SnSiO4 in Cc, monoclinic by SCAN (remark: doubtful) -> m_h* (harmonic average over directions) 3.648 m0
C12H12S4 in P2_1/c, monoclinic, under 1 GPa by r²SCAN+D3(BJ) -> m_h* (harmonic average over directions) 0.765 m0
Cd6S2SeTe3 in Cm, monoclinic, -1% isotropic strain within the (001) plane by AM05 -> m_h* (harmonic average over directions) 0.162 m0, strain energy 1.050 meV per atom, mean in-plane normal stress in the tension-positive convention -0.552 GPa
O1-NiO2 in P-3m1, trigonal by optB88-vdW (remark: doubtful: it relaxed to a cell whose proportions differ from the given one's by over 8%) -> m_h* (harmonic average over directions) 3.340 m0